DFT results

At the PBEsol level, ZrO2 in the polar orthorhombic Pca2₁ phase with Y on 6.25% of the cation sublattice, layered by filling adjacent cation planes ⊥ b in turn, and charge-compensating vacancies on 1.56% of O sites (Zr30Y2O63 simulation cell under stress-free conditions, homogeneous 180° switching with the roles of the ferroelectric and spacer layers reversed) (remark: not checked against measurements) shows a ferroelectric switching energy barrier of 28.0 meV per formula unit, a ΔE between final and initial polarization states, E_final − E_initial, with dopants kept on their original sites of 10.1 meV per formula unit and a switched charge density along c divided by two (P_s) of 48.7 μC cm⁻².
At the LDA level, ZrO2:(Lu,Nb) in the polar Pca2₁ phase, on 3.12% and 3.12% of cation sites respectively (σ = 0, Zr30LuNbO64 SQS (one configuration), lowest path found for P reversal of 32 f.u., no constraint on the path) (remark: not checked against measurements) shows a ferroelectric switching energy barrier of 30.8 meV per formula unit.
According to HSE06 on r2SCAN+rVV10 geometries, polar orthorhombic ZrO2 (space group 29) with a cation-site Ge fraction of 6.25% (Zr30Ge2O64 SQS (one configuration), (001) film strained biaxially by -3%, collective polarization reversal, anions crossing the cation planes, Pbcm-mediated) (remark: not checked against measurements) has a ferroelectric switching energy barrier of 131.8 meV per formula unit.
At the r²SCAN level, polar orthorhombic (Pca21) ZrO2 ((111)-oriented film at -1% biaxial strain, lowest unconstrained polarization-switching path found for 32 formula units) (remark: not checked against measurements) shows a ferroelectric switching energy barrier of 37.0 meV per formula unit.
According to LDA, wurtzite Al0.67Sc0.33N with titanium substituted on 6.25% of cation sites and a compensating cation-vacancy concentration of 2.08% of cation sites (stress-free, single Al28Sc16Ti3N48 special quasirandom structure, collective polarization reversal through the hexagonal-BN-like intermediate) (remark: not checked against measurements) has a ferroelectric switching energy barrier of 14.9 meV per formula unit, a ΔE between final and initial polarization states, E_final − E_initial, with dopants kept on their original sites of 10.7 meV per formula unit and a switched charge density along c divided by two (P_s) of 78.0 μC cm⁻².
According to HSE06 on r2SCAN+rVV10 geometries, wurtzite AlN containing 16.7 at.% boron relative to total cations (stress-free, single Al40B8N48 special quasirandom structure, collective polarization reversal through the hexagonal-BN-like intermediate) (remark: not checked against measurements) has a ferroelectric switching energy barrier of 301.6 meV per formula unit.
At the r²SCAN level, wurtzite AlN containing 4.17 at.% indium relative to total cations (σ = 0, Al46In2N48 SQS (one configuration), lowest path found for P reversal of 48 f.u., no constraint on the path) (remark: not checked against measurements) shows a ferroelectric switching energy barrier of 85.7 meV per formula unit.
At the HSE06 on r2SCAN+rVV10 geometries level, Sc- and F-doped o-Hf0.5Zr0.5O2 (Pca2₁), Sc on 6.25% of cation sites and F on 3.12% of anion sites (cell relaxed to zero stress, single Hf15Zr15Sc2O62F2 SQS, all units switched together through Pbcm, oxygen penetrating the cation planes) (remark: not checked against measurements) shows a ferroelectric switching energy barrier of 169.9 meV per formula unit.
At the r²SCAN level, ZrO2:(Ca,Ta) in the polar Pca2₁ phase, on 3.12% and 6.25% of cation sites respectively (stress-free, one SQS (Zr29Ta2CaO64), homogeneous switching, polar layers become spacers and spacers become polar) (remark: not checked against measurements; the band's highest image may be no saddle; another path to the same state is lower) shows a ferroelectric switching energy barrier of 69.0 meV per formula unit.
At the r2SCAN+rVV10 level, polar orthorhombic (Pca21) HfO2 ((001) film at -2% biaxial strain, lowest unconstrained path found for polarization reversal in 32 formula units) (remark: not checked against measurements) shows a ferroelectric switching energy barrier of 33.2 meV per formula unit.
According to r2SCAN+rVV10, La- and F-doped o-Hf0.5Zr0.5O2 (Pca2₁), La on 6.25% of cation sites and F on 3.12% of anion sites (stress-free, one SQS (Hf15Zr15La2O62F2), homogeneous switching, polar layers become spacers and spacers become polar) (remark: not checked against measurements; the band's highest image may be no saddle; another path to the same state is lower) has a ferroelectric switching energy barrier of 83.1 meV per formula unit.
According to PBEsol, Y-substituted polar orthorhombic Hf0.5Zr0.5O2 with Y on 6.25% of cation sites and 1.56% of the O sites vacant to compensate it ((001) film, ε_xx = ε_yy = -1%, single SQS cell (Hf15Zr15Y2O63), lowest unconstrained switching pathway found, 32 f.u. switched) (remark: not checked against measurements) has a ferroelectric switching energy barrier of 29.8 meV per formula unit.